Relaxed structures from a DFT study of randomly placed Sn atoms on Al sites in Al (Fm-3m); 25.0 per 100 lattice sites

They can include metastable forms, forms that only their symmetry keeps from distorting, and reference structures, such as a clean host or a free molecule. Many lattices were held, and may come from another functional. Learned potentials proposed many of the starting structures, and made any amorphous part.

A periodic cell (156 Al and 52 Sn atoms), relaxed in PBEsol with the lattice free:
208
Lattice="3.8184 -11.2895 9.8441 3.9142 -9.1005 -11.9366 15.2548 7.4875 0.0161" pbc="T T T"
Al 10.506 -6.058 -11.673
Al 5.948 -9.101 -10.078
Al 17.009 -1.815 -10.114
Al 14.887 -3.727 -10.039
Al 19.105 -3.716 -10.046
Al 12.752 -5.719 -9.866
Sn 8.384 -6.815 -9.753
Al 10.302 -9.047 -9.466
Al 16.772 -7.665 -8.176
Al 8.735 -3.75 -8.185
Al 3.808 -9.231 -8.101
Sn 12.808 -8.029 -8.072
Al 14.883 -5.7 -8.076
Al 18.995 -5.671 -8.062
Al 14.887 -1.673 -8.079
Al 17.071 0.257 -8.148
Al 5.897 -11.223 -8.037
Al 5.881 -7.264 -7.995
Al 10.618 -5.822 -8.047
Al 12.83 -3.672 -7.979
Al 16.948 -3.689 -8.04
Al 7.948 -9.207 -7.887
Al 9.994 -11.244 -7.839
Al 15.238 -9.391 -6.719
Al 10.304 -8.326 -6.672
Sn 8.007 -6.007 -6.471
Al 5.845 -13.305 -6.062
Sn 12.209 -10.665 -6.147
Al 5.822 -9.265 -6.056
Al 3.768 -7.255 -6.109
Al 10.68 -3.756 -6.106
Al 14.914 -3.652 -6.058
Al 18.997 -3.736 -6.084
Al 16.96 -1.684 -6.117
Al 14.833 0.276 -6.074
Al 16.973 2.105 -6.117
Al 7.951 -11.347 -5.981
Sn 18.805 -7.827 -6.049
Al 16.755 -5.743 -6.005
Sn 8.405 -1.656 -5.991
Al 12.757 -1.698 -5.986
Al 10.043 -13.432 -5.91
Sn 12.835 -5.797 -5.835
Al 6.47 -3.792 -5.3
Sn 20.996 -9.262 -4.581
Sn 14.678 -7.74 -4.574
Al 10.31 -6.402 -4.602
Al 14.492 -11.387 -4.499
Al 17.038 -9.43 -4.535
Sn 8.422 -8.821 -4.548
Sn 3.798 -4.436 -4.46
Al 18.838 -11.456 -4.391
Al 5.845 -11.296 -4.213
Sn 5.92 -6.832 -4.229
Al 16.987 -3.69 -4.158
Al 12.331 -13.401 -4.133
Al 11.911 -8.796 -4.063
Al 18.992 -5.732 -4.095
Al 8.882 -4.047 -4.081
Al 14.87 -1.689 -4.082
Al 16.957 0.221 -4.094
Al 7.734 -13.469 -3.96
Al 3.808 -9.194 -4.036
Al 10.617 -1.729 -4.033
Al 12.753 0.246 -3.953
Al 14.97 2.15 -3.996
Al 9.984 -15.493 -3.932
Sn 10.074 -11.522 -3.71
Sn 12.704 -3.69 -3.655
Al 8.58 0.555 -3.684
Al 6.518 -1.302 -3.554
Al 16.371 -6.083 -3.142
Al 5.65 -14.567 -2.501
Al 18.747 -13.294 -2.355
Al 9.875 -18.202 -2.295
Al 7.754 -16.387 -2.287
Al 14.484 -13.309 -2.281
Al 12.627 -11.156 -2.326
Sn 16.448 -11.13 -2.349
Al 20.877 -11.145 -2.315
Sn 8.394 -6.463 -2.26
Al 1.83 -4.02 -2.328
Sn 6.345 -3.999 -2.329
Al 16.562 -15.252 -2.155
Al 14.316 -9.082 -2.17
Sn 18.225 -7.958 -2.196
Sn 12.083 -6.568 -2.158
Al 3.403 -6.347 -2.176
Al 15.237 5.399 -2.239
Sn 7.548 -10.495 -2.062
Al 15.028 -3.983 -2.107
Al 8.659 -1.995 -2.044
Al 10.21 -8.921 -1.932
Sn 19.438 -3.954 -1.875
Sn 16.888 -1.811 -1.873
Al 4.302 -1.729 -1.934
Sn 13.09 2.702 -1.88
Sn 12.063 -15.327 -1.826
Al 10.407 -4.154 -1.825
Sn 10.703 0.12 -1.667
Al 6.459 0.828 -1.689
Sn 5.365 -8.32 -1.559
Al 15.885 1.146 -1.59
Sn 9.241 -13.911 -1.465
Sn 13.768 -0.835 -1.406
Sn 14.754 -6.614 -0.638
Sn 6.633 -12.861 -0.4
Sn 18.814 -10.798 -0.389
Al 7.685 -18.475 -0.331
Sn 3.98 -4.193 -0.273
Al 16.619 -13.068 -0.17
Sn 10.442 -11.344 -0.227
Al 21.109 -8.793 -0.181
Sn 12.793 -3.654 -0.236
Al 13.086 5.225 -0.171
Al 9.736 -16.5 -0.142
Al 14.631 -15.063 -0.118
Al 12.718 -12.974 -0.144
Al 12.405 -8.957 -0.149
Al 16.48 -8.915 -0.125
Al 2.061 -2.001 -0.106
Al 15.329 3.469 -0.113
Al 15.167 7.281 -0.118
Al 14.534 -10.914 -0.047
Al 6.27 -6.09 0.03
Sn 17.109 -4.484 -0.021
Al 4.208 0.297 0.027
Al 10.229 -6.377 0.069
Al 8.304 -4.171 0.081
Sn 6.549 -1.646 0.065
Al 10.81 3.114 0.144
Al 19.296 -6.648 0.236
Al 10.258 -2.231 0.192
Sn 8.305 -8.609 0.322
Sn 17.692 -0.066 0.5
Sn 8.526 0.89 0.507
Al 12.641 1.106 0.489
Al 4.056 -9.842 0.556
Al 15.058 -1.723 0.979
Al 6.443 -10.649 1.333
Sn 12.594 -6.613 1.705
Sn 15.2 1.207 1.749
Al 7.78 -16.593 1.832
Sn 9.76 -14.318 1.812
Al 18.859 -8.935 1.826
Al 14.602 -12.922 1.883
Al 16.612 -10.921 1.892
Al 5.839 -8.065 1.916
Al 2.043 -4.035 1.935
Al 4.131 -1.961 1.946
Al 13.042 3.452 1.903
Al 12.497 -10.817 1.957
Al 14.542 -8.9 1.997
Al 10.55 -8.836 2.047
Sn 16.858 -6.907 2.002
Al 4.166 -5.953 2.013
Al 10.365 -4.409 2.045
Al 8.876 -11.453 2.096
Al 8.187 -6.175 2.073
Al 6.241 -4.032 2.072
Sn 10.975 -0.321 2.184
Al 19.387 -4.543 2.265
Sn 14.82 -4.409 2.296
Sn 6.465 -14.087 2.393
Al 17.22 -2.602 2.36
Al 12.646 -2.54 2.42
Al 8.385 -2.156 2.36
Sn 8.043 -8.694 3.789
Sn 3.653 -8.372 3.846
Al 6.492 -11.25 3.896
Al 10.317 -6.65 3.924
Sn 14.708 -1.08 3.851
Al 17.206 1.401 3.896
Al 14.531 -10.876 3.984
Al 16.625 -8.982 4.039
Al 6.124 -6.201 4.018
Al 12.454 -4.742 4.035
Al 17.127 -4.749 4.015
Al 4.073 -4.115 3.963
Al 12.464 -8.809 4.073
Al 14.578 -6.912 4.065
Al 10.472 -2.62 4.148
Al 10.35 -10.679 4.205
Al 8.243 -4.34 4.158
Al 8.535 -12.98 4.343
Sn 19.26 -6.776 4.358
Al 16.707 -2.374 5.394
Sn 4.099 -11.133 5.49
Al 12.856 -2.507 5.625
Al 14.809 -4.563 5.655
Al 6.238 -13.141 5.921
Al 12.481 -6.695 5.946
Al 16.723 -6.669 5.881
Al 3.997 -6.206 5.947
Al 10.446 -4.657 5.947
Al 10.31 -8.584 6.049
Al 8.285 -6.489 6.033
Al 14.554 -8.868 6.069
Sn 6.009 -8.59 6.106
Al 8.219 -10.74 6.191
Al 12.697 -4.41 7.638
Al 16.922 -4.238 7.594
Al 14.67 -6.453 7.786
Al 6.003 -11.243 7.911
Al 3.854 -9.505 7.87
Al 12.484 -8.511 8.022
Al 10.443 -6.491 7.973
Al 8.286 -8.53 8.135

A periodic cell (156 Al and 52 Sn atoms), relaxed in PBEsol with the lattice free:
208
Lattice="4.2895 -9.5288 -13.5197 -12.0889 4.1916 -8.3613 8.0008 13.0163 -3.8629" pbc="T T T"
Al 0.343 6.859 -23.361
Al 1.753 4.87 -22.19
Sn -1.892 5.244 -22.231
Sn -5.913 -3.142 -21.975
Al -4.88 -0.51 -21.89
Sn -2.504 1.004 -21.347
Al 0.229 8.671 -21.345
Sn -0.043 2.752 -21.167
Al -4.11 3.82 -21.155
Sn 3.835 6.202 -20.304
Sn -3.288 -1.903 -19.94
Al 4.236 1.973 -19.857
Sn 0.119 6.231 -19.909
Al 1.648 0.952 -19.77
Al -0.764 -0.433 -19.579
Al -7.497 -2.449 -19.472
Al -5.519 -4.509 -19.426
Al -1.944 4.092 -19.343
Al -5.839 -0.285 -19.205
Sn 2.11 3.885 -19.17
Sn 6.206 4.269 -19.226
Al -3.96 6.056 -19.158
Al -1.897 8.278 -19.156
Al 2.233 8.356 -19.208
Al -4.071 1.877 -19.111
Al 0.166 10.376 -19.144
Sn -3.048 -4.29 -18.006
Al 1.36 -0.934 -17.823
Sn -1.486 1.529 -17.779
Al 3.157 -3.132 -17.586
Al -1.334 -2.01 -17.468
Al -5.672 -2.557 -17.321
Al -3.748 -0.502 -17.307
Al 2.709 1.635 -17.302
Al -1.825 6.199 -17.29
Al -7.858 -0.518 -17.176
Al 5.56 1.888 -17.227
Al -0.05 4.073 -17.221
Al 2.162 6.217 -17.241
Al 0.186 8.168 -17.188
Sn 0.325 -6.322 -17.13
Al -5.993 1.583 -17.119
Al 4.143 4.229 -17.096
Al -3.984 7.998 -17.066
Al 2.154 10.254 -17.091
Al 4.375 -0.656 -17.035
Sn -3.818 3.952 -16.976
Al 4.112 8.21 -17.025
Al 7.254 -0.455 -16.95
Al 6.152 6.166 -16.867
Sn -1.89 10.264 -16.947
Al 8.119 4.02 -16.791
Al 10.143 2.084 -16.677
Sn 0.7 -3.076 -15.626
Al 2.866 -5.083 -15.523
Al -0.004 1.778 -15.413
Al -3.78 -2.606 -15.291
Al 7.724 1.688 -15.335
Al 0.105 6.128 -15.261
Sn -1.845 -4.94 -15.214
Al -5.902 -0.624 -15.201
Al 10.441 4.547 -15.216
Al 7.311 -2.453 -15.099
Al -1.6 -0.656 -15.127
Sn 2.031 -0.279 -15.073
Sn -3.811 1.455 -15.145
Sn 2.021 3.819 -15.088
Al 6.001 3.858 -15.058
Al 8.259 6.259 -15.124
Al 4.093 10.195 -15.053
Al 4.232 -2.541 -15.024
Al -7.876 1.518 -15.021
Al 4.104 6.154 -15.018
Al -2.146 7.9 -14.959
Al -5.898 8.052 -15.008
Al 2.122 8.128 -15.011
Al -5.943 3.619 -14.882
Al -1.75 4.08 -14.92
Al 6.179 8.313 -14.927
Al -4.054 10.197 -14.877
Al 4.119 1.823 -14.783
Al -4.062 5.893 -14.801
Al 5.853 -0.246 -14.673
Sn 0.242 10.418 -14.681
Al -2.007 12.19 -14.468
Al 0.644 -6.72 -14.364
Al 3.21 -6.96 -13.514
Al -1.861 -2.634 -13.152
Al -3.945 -0.715 -13.152
Al 4.416 -4.539 -13.12
Al -7.706 -0.617 -13.099
Sn 8.522 3.638 -13.113
Al 0.19 -4.425 -13.003
Al 2.287 -2.498 -12.976
Sn -1.66 1.702 -13.027
Sn 6.288 5.945 -12.962
Al 4.112 8.266 -12.954
Al -6.13 10.144 -12.991
Al 0.165 -0.635 -12.878
Al -5.842 1.505 -12.928
Al -7.962 3.42 -12.854
Al 2.27 5.913 -12.94
Al 2.435 10.525 -12.859
Sn -10.038 1.221 -12.821
Al 2.034 1.73 -12.75
Al 6.158 1.819 -12.814
Al -3.943 3.675 -12.827
Al 4.162 3.819 -12.812
Al 0.17 3.988 -12.796
Al -2.044 5.735 -12.758
Al 10.176 6.205 -12.751
Sn 0.021 7.76 -12.848
Al -2.081 9.739 -12.778
Al 5.978 -2.324 -12.724
Al 4.033 -0.265 -12.675
Al -5.971 5.508 -12.672
Al 8.197 8.29 -12.711
Sn -3.512 16.466 -12.748
Sn -4.319 7.854 -12.428
Al -3.938 11.643 -12.411
Sn -1.339 13.944 -12.138
Sn -0.05 11.182 -11.335
Sn 2.318 -4.766 -11.059
Al -4.126 13.999 -11.067
Al -5.644 -0.537 -10.976
Al -7.885 1.261 -10.917
Al -9.639 4.326 -10.915
Al 0.212 -2.632 -10.814
Sn -1.976 -0.617 -10.825
Al 2.049 -0.526 -10.788
Al -3.935 1.674 -10.802
Al 4.16 1.801 -10.8
Al -1.887 3.636 -10.756
Al 2.11 3.818 -10.812
Al 6.173 8.195 -10.751
Al 4.25 10.372 -10.76
Al 4.121 -2.44 -10.731
Al 6.062 -0.26 -10.73
Al 0.143 1.63 -10.739
Al -6.071 3.539 -10.746
Al 6.16 3.876 -10.744
Al -3.96 5.562 -10.656
Al 8.16 6.084 -10.722
Sn 1.933 8.619 -10.692
Sn -6.442 12.269 -10.672
Al 0.057 5.723 -10.638
Sn 4.011 6.291 -10.643
Sn -7.713 6.543 -10.637
Al -1.937 7.78 -10.509
Al -7.184 9.324 -10.548
Al 2.338 12.357 -10.258
Al -2.582 11.977 -10.006
Sn -4.342 9.695 -9.896
Al -0.308 15.602 -9.775
Al -1.865 -2.787 -8.881
Al -0.199 12.844 -8.772
Al 2.178 -2.557 -8.675
Al -1.873 1.575 -8.697
Sn 2.156 1.576 -8.655
Al 6.102 1.756 -8.71
Al -3.997 3.516 -8.693
Al 0.045 3.615 -8.669
Al 4.162 3.851 -8.744
Al -1.979 5.505 -8.72
Al 6.203 5.917 -8.669
Al 0.096 -0.593 -8.636
Al 4.222 -0.551 -8.628
Al -3.832 -0.462 -8.618
Sn -6.193 1.319 -8.582
Al 1.974 5.652 -8.59
Al 0.142 7.684 -8.58
Al 7.978 7.993 -8.553
Al -1.289 9.995 -8.635
Al 1.951 14.559 -8.596
Sn -8.091 3.944 -8.471
Sn 5.923 10.063 -8.44
Al 1.425 10.463 -8.447
Sn -5.733 6 -8.332
Sn 3.371 8.258 -7.916
Sn -3.247 7.794 -7.718
Sn 3.815 12.187 -7.746
Al 2.182 -4.758 -6.854
Al 0.086 -2.698 -6.785
Al 4.173 5.788 -6.755
Al -2.067 3.575 -6.693
Al -1.871 -0.529 -6.637
Al -3.91 1.508 -6.573
Al 0.077 1.58 -6.562
Al -0.192 5.725 -6.601
Al 2.105 -0.618 -6.536
Al -5.74 3.678 -6.477
Al 1.895 3.921 -6.487
Sn 4.206 1.676 -6.377
Al -0.752 8.417 -6.098
Al 1.746 9.563 -5.858
Sn 7.768 9.74 -5.844
Sn 5.886 13.365 -5.631
Sn -3.781 5.656 -5.412
Sn 5.043 8.621 -5.362
Al 3.762 11.285 -4.957
Sn 2.028 6.727 -4.918
Al -1.964 1.477 -4.624
Al -0.348 3.756 -4.605
Al 3.955 4.089 -4.613
Al 1.981 1.996 -4.51
Sn 0.082 -0.577 -4.252
Sn 1.675 4.694 -2.654
Al 0.128 2.056 -2.486

A periodic cell (156 Al and 52 Sn atoms), relaxed in PBEsol with the lattice free:
208
Lattice="0.4152 8.3883 12.2016 -0.7483 -12.4094 8.0106 18.7557 0.976 -0.0537" pbc="T T T"
Al 9.968 -0.031 0.548
Sn 13.142 -1.45 1.641
Al 11.985 1.299 1.758
Sn 6.897 0.113 1.877
Al 8.808 -2.105 2.043
Al 0.347 -1.678 2.038
Al 16.76 -2.355 2.105
Al 4.454 -1.872 2.098
Al 2.53 0.226 2.095
Al 15.433 0.502 2.129
Sn 18 1.391 3.589
Al 15.256 2.735 3.81
Al 14.337 -2.98 4.034
Al 2.897 2.327 4.037
Al 2.092 -5.685 4.146
Al 8.398 -3.926 4.139
Sn 11.318 -2.15 4.106
Al 6.465 -1.934 4.064
Sn 9.224 0.121 4.087
Al 4.647 0.189 4.119
Al 13.478 0.518 4.053
Al 7.045 2.314 4.131
Al 4.35 -3.922 4.189
Al 11.288 2.363 4.184
Sn 2.199 -1.689 4.335
Sn 6.48 -6.168 4.354
Al -0.127 -3.583 4.361
Al 16.235 -0.959 4.364
Sn 10.414 -5.85 4.914
Al 17.304 3.308 5.589
Al 14.698 -5.291 5.947
Al 8.482 -1.954 6.025
Al 6.721 0.19 5.994
Al 11.518 0.296 6.036
Sn 1.424 0.841 6.032
Al 4.927 2.394 5.962
Al 13.379 2.665 5.973
Al 4.494 -1.903 6.138
Al 13.897 -1.322 6.057
Al 15.651 1.07 6.067
Al 7.078 4.308 6.146
Al 11.15 4.359 6.106
Al 16.524 -7.489 6.234
Al 4.04 -5.92 6.197
Al -0.013 -5.838 6.173
Al 2.094 -3.906 6.229
Al 12.34 -3.847 6.165
Al 16.547 -3.047 6.168
Al 9.125 2.271 6.192
Al 2.938 4.394 6.193
Al 2.073 -8.045 6.286
Al 12.535 -7.051 6.335
Al 6.459 -3.946 6.281
Al 14.094 -9.339 6.492
Sn 18.273 -0.474 6.68
Sn 11.093 -9.517 7.024
Sn 5.079 -8.474 7.382
Sn 8.758 -6.36 7.418
Sn 0.771 3.194 7.768
Sn 9.847 -3.545 7.907
Al 14.389 -3.403 7.916
Sn 4.075 0.439 7.874
Al 13.634 0.711 7.912
Al -0.193 -12.148 7.998
Al 7.292 -10.374 8.009
Al 1.835 -10.199 8.003
Al 16.694 -5.175 7.994
Al 6.557 -1.746 8.025
Al 12 -1.604 8.026
Al 6.989 2.101 8.028
Al 11.41 2.377 7.958
Sn 15.618 3.4 7.988
Al 5.031 4.298 8.012
Al -0.052 -8.078 8.062
Al 4.222 -3.901 8.088
Al 2.283 -1.891 8.06
Al 15.776 -0.96 8.067
Al 9.223 4.273 8.141
Al 14.612 -7.135 8.209
Al 2.033 -6.013 8.158
Al 6.086 -5.976 8.164
Al 0.066 -3.977 8.185
Sn 9.362 0.037 8.172
Sn 16.188 -9.646 8.699
Sn 12.232 -5.526 8.799
Al 17.327 5.416 9.068
Al 13.265 -9.247 9.418
Sn 17.446 1.27 9.438
Sn 10.509 -7.948 9.626
Al 11.722 4.665 9.718
Al 13.521 2.665 9.811
Sn 2.805 4.246 9.844
Sn 4.144 -10.01 9.854
Sn 6.49 -3.861 10.034
Al 0.413 -1.952 10.038
Al 4.394 -1.777 10.033
Al 6.579 0.132 9.98
Sn 0.581 6.435 10.043
Al 0.037 -10.068 10.072
Al 6.414 -8.084 10.096
Al 2.044 -7.992 10.06
Al 16.764 -7.093 10.088
Al 4.14 -6.11 10.083
Al 14.833 -5.139 10.134
Al 2.262 -4 10.101
Sn 16.627 -2.812 10.088
Al 11.956 0.328 10.057
Al 8.6 -10.055 10.238
Al 0.045 -6.025 10.195
Al 8.661 -1.96 10.195
Al 4.791 2.215 10.17
Sn 7.09 4.114 10.187
Al 4.907 6.404 10.159
Sn 15.488 7.337 10.159
Al 8.349 -6.065 10.273
Sn 2.044 0.486 10.276
Al 14.831 0.243 10.395
Sn 9.336 6.419 10.396
Sn 12.457 7.672 10.372
Sn 13.314 -2.519 10.477
Sn 9.983 2.468 10.535
Al 18.811 3.637 10.577
Al 10.613 -3.816 10.68
Al 13.942 5.029 11.257
Al 15.616 2.677 11.51
Al 16.727 5.158 11.772
Al 12.37 -7.893 11.924
Al 12.784 -5.169 11.882
Al 17.26 -0.609 11.904
Al 2.42 -1.934 12.006
Al 4.219 -8.005 12.093
Al 4.304 -4.02 12.081
Al 0.264 -3.908 12.106
Al 4.62 0.213 12.074
Sn 8.59 0.269 12.065
Al 8.335 -8.143 12.195
Al 14.975 -7.011 12.245
Al 6.266 -6.09 12.162
Al 10.275 -6.09 12.204
Al 2.147 -6.026 12.173
Al 16.8 -4.828 12.189
Al 6.441 -1.9 12.2
Al 2.826 6.518 12.249
Al 4.815 8.424 12.213
Al 8.404 -4.007 12.338
Sn 11.157 -1.242 12.317
Al 2.6 2.667 12.251
Al 4.744 4.467 12.291
Al 6.895 6.256 12.292
Al 17.402 8.003 12.283
Sn -0.125 -8.255 12.394
Al 6.553 2.316 12.414
Al 0.638 4.706 12.392
Al 11.367 5.656 12.404
Al 8.875 4.194 12.53
Sn 12.553 2.659 12.612
Sn 18.13 1.913 12.809
Sn 14.675 -1.181 12.936
Al 14.934 4.294 13.741
Al 17.011 -2.576 13.943
Sn 2.357 0.385 13.917
Sn 14.371 -4.149 14.038
Al 0.37 -1.765 13.991
Al 15.515 1.528 14.03
Al 4.243 -6.008 14.111
Al 6.284 -4.013 14.146
Al 2.271 -3.872 14.07
Sn 10.91 -3.754 14.059
Al 4.384 -1.95 14.063
Al 8.281 -6.112 14.19
Al 0.1 -5.844 14.234
Al 8.43 -1.938 14.186
Al 6.51 0.165 14.202
Al 8.728 2.203 14.338
Al 4.63 2.494 14.328
Al 2.785 4.625 14.32
Al 16.522 -6.513 14.413
Al 6.759 4.386 14.357
Al 0.558 2.99 14.451
Al 10.881 3.983 14.535
Sn 12.745 0.34 14.613
Sn 13.037 -6.847 14.833
Sn 9.973 -0.044 15.634
Al 17.081 -0.465 15.821
Al 13.381 3.082 15.78
Al 10.446 -5.906 15.911
Sn 16.87 3.376 15.883
Al 2.194 -5.856 16.037
Al 16.574 -4.353 16.012
Al 8.404 -4.002 16.025
Al 4.264 -3.962 16.11
Al 0.165 -3.716 16.077
Al 14.912 -2.081 16.136
Al 2.279 -1.932 16.116
Al 6.412 -1.931 16.105
Al 6.239 -6.035 16.155
Sn 4.405 0.242 16.273
Sn 12.113 -2.328 16.435
Sn 0.442 0.466 16.373
Al 14.84 0.804 16.6
Sn 8.102 -0.31 17.918
Al 2.14 -3.994 18.137
Al 16.841 -2.433 18.097
Al 9.427 -2.887 18.244
Al 4.082 -2.049 18.153
Al 0.316 -1.807 18.208
Sn 6.372 -3.822 18.392
Al 13.672 -3.155 20.037
